Calculated properties

With PBEsol, we obtain for a (110) film of Cd2As2O7 (about 11 Å thick) an electron affinity of 5.4 eV.